Computed values

Cu₂HgO₄ (space group C2/m), gap: HSE06, wavelength: 207, period: 83, width: 25, height: 125; Meep, on r2SCAN with the gap of HSE06; wire-grid polarizer extinction ratio at 207 nm 18.5 dB; 207 nm transmittance as a wire-grid polarizer 47 %